Computed values

Calculations on vacancy-assisted Pd migration in titanium disilicide [Cmcm, No. 63] (on the Si site, paired with a V_Si, axes a < c < b) with r²SCAN yield a q_Bader(Pd) at the transition state of -0.63 e, a Pd magnetic moment at the saddle point of 0 μB, a saddle-point relaxation volume of -2.0 Å³, a closest Pd-Ti contact in the saddle-point configuration of 2.60 Å and a closest Pd-Si contact in the saddle-point configuration of 2.61 Å.
With r²SCAN, we obtain for vacancy-assisted Pd migration in tungsten carbide [P-6m2, No. 187] (occupying the W lattice site, associated with a missing W atom) a Bader charge of Pd in the lowest-energy configuration of 0.23 e, a magnetic moment of Pd in the lowest-energy state of 0 μB, a defect relaxation volume in the ground state of -1.1 Å³ and a minimum Pd-C distance in the ground state of 2.18 Å.